DFT results

| Compound | Space group | System | Functional | Remark | Result | measured |
|---|---|---|---|---|---|---|
| strontium zirconium selenide | Pnma, orthorhombic | - | the study of doping limits (r2SCAN, against HSE06's band edges) | - | p-type pinning level E$_{pin}$ − E$_{VBM}$ -0.52 eV; n-type doping limit below the conduction band minimum -0.53 eV | - |
| RbLi4AsI2 | P4/mmm | - | HSE06 | - | calculated minimum direct band gap 2.75 eV | - |
| Sc$_{3}$ZrP$_{4}$ | Pm$\bar{3}$m, cubic | - | r²SCAN | - | B$_{0}$ 114 GPa | - |
| CdInO(OH)2F | Cm | (100) surface | r2SCAN+rVV10 | may be polar | surface energy per unit area 0.6 J/m² | - |
| lithium metavanadate | P2$_{1}$/c, monoclinic | - | r2SCAN+U | - | heat of formation -2.4 eV atom⁻¹ | - |
| MnTi$_{3}$N$_{4}$ | Pm$\bar{3}$m, cubic | - | r²SCAN | - | net magnetic moment μ 0.4 μ_B/atom | - |
| Tl$_{4}$SeCl$_{2}$(101) | I$\bar{4}$2d, tetragonal | alternative slab cut | r2SCAN+rVV10 | - | surface energy per unit area 0.3 J/m² | - |
| BaNb$_{2}$O$_{4}$ | P6$_{3}$/mmc, hexagonal | - | r²SCAN | - | modulus of rigidity (G) 70 GPa; Young's modulus 181 GPa | - |
| Gd2Lu2ScH5O5 | I-4m2 | - | HSE06 | - | calculated band gap 4.3 eV | - |
| W$_{3}$TeS$_{5}$ | Cmc2$_{1}$, orthorhombic | - | r2SCAN+rVV10 | - | volume per atom 20 Å3/atom | - |
| Sr$_{5}$Bi$_{2}$Te$_{2}$ | Cmcm, orthorhombic | - | HSE06 | - | calculated band gap 1.1 eV | - |
| TaFe$_{3}$ | P6$_{3}$/mmc, hexagonal | compare: mixture | PBEsol | - | GGA-PBEsol atomic volume 11.87 Å3/atom; E$_{f}$ (PBEsol) -0.016 eV atom⁻¹; largest magnetic moment on any atom in GGA-PBEsol 0.87 μB | - |
| ordered Sn$_{0.5}$Ge$_{0.5}$Te$_{0.5}$Se$_{0.5}$ | Pmc2$_{1}$, orthorhombic | - | optB86b-vdW | - | mass per unit volume 6.03 g cm⁻³; E$_{compound}$ − E$_{competing}$ phases 21 meV atom⁻¹ | - |
| carborundum | Pbca, orthorhombic | - | r²SCAN | - | heat of formation -0.3 eV atom⁻¹ | SiC (cubic, beta, F-43m): formation enthalpy -65.3 kJ/mol, or -0.338 eV/atom (298.15 K) |
| Al5Sb3Te3 | I212121 | - | HSE06 | - | calculated band gap 1.8 eV | - |
| HgAs$_{2}$O$_{6}$ | P$\bar{3}$1m, trigonal | - | r²SCAN | - | mass per unit volume 7.16 g cm⁻³; E$_{compound}$ − E$_{competing}$ phases -55 meV atom⁻¹; E$_{coh}$ per atom 3.72 eV atom⁻¹ | - |
| BaZrP2 | R-3m | - | r²SCAN | - | heat of formation -1.4 eV atom⁻¹ | - |
| GeSeCl$_{2}$(021) | Pna2$_{1}$, orthorhombic | - | r²SCAN | - | surface energy per unit area 0.0 J/m² | - |
| Fe$_{2}$Be | I4/mcm, tetragonal | - | r²SCAN | - | volume per atom 10 Å3/atom | - |
| LiAl$_{2}$VN$_{4}$ | I$\bar{4}$2m, tetragonal | - | r²SCAN | - | modulus of rigidity (G) 90 GPa; Young's modulus 228 GPa | - |
| Ba$_{3}$MgSi$_{2}$O$_{8}$ | Fd$\bar{3}$, cubic | - | r²SCAN | - | volume per atom 17 Å3/atom | - |
| Mg2InPSe2 | Imm2 | - | HSE06 with spin-orbit coupling where it matters, averaged at 300 K, over all directions | - | avg. m$_{h}$* at the HSE06 level 0.94 mₑ | - |
| Mn$_{2}$Pd$_{5}$I(001) | P$\bar{4}$m2, tetragonal | - | r²SCAN | - | WF 4.6 eV | - |
| Pd2Ag | I4/mmm | neutral Pd vacancy | r2SCAN with the RPA's correction | - | RPA-corrected palladium vacancy formation energy 1.58 eV | - |
| LiAlC | F$\bar{4}$3m, cubic | - | r²SCAN | - | mass per unit volume 2.60 g cm⁻³; E$_{compound}$ − E$_{competing}$ phases 30 meV atom⁻¹; E$_{coh}$ per atom 4.46 eV atom⁻¹ | - |
| PtGaTe$_{3}$Cl | P$\bar{3}$m1, trigonal | - | r2SCAN+D4 | - | heat of formation -0.6 eV atom⁻¹ | - |
| K2HgSnTe4 | I-42m | - | r2SCAN+rVV10 | - | mass per unit volume 5.58 g cm⁻³; E$_{coh}$ per atom 2.70 eV atom⁻¹ | - |
| BeMnHfO4 | Pnma | - | r2SCAN+U | - | modulus of rigidity (G) 70 GPa; Young's modulus 180 GPa | - |
| Ni$_{5}$Ge | Cmme, orthorhombic | - | r²SCAN | - | calculated band gap 0.0 eV | - |
| TaNi$_{5}$PdTe$_{2}$(100) | C2/m, monoclinic | spin polarization neglected | r²SCAN | - | surface energy per unit area 0.3 J/m² | - |
| Na3Y4AgSe6S2 | P2/m | - | the study of doping limits (r2SCAN, against HSE06's band edges) | - | n-type doping limit below the conduction band minimum 1.18 eV; p-type pinning level E$_{pin}$ − E$_{VBM}$ 0.60 eV; lower of the two doping limits, each measured into the gap from its band edge 0.60 eV | - |
| CsTa8Si8N20 | P-6m2 | - | r²SCAN | - | weighted surface energy of the Wulff shape 0.60 J/m²; dominant facet family's share of the equilibrium crystal shape (ECS) area 81 %; flatness of the crystal's equilibrium form 7.94; Wulff shape elongation 1; equilibrium morphology sphericity 0.50; nanoparticle formation energy (size 5 nm) -1.145 eV atom⁻¹ | - |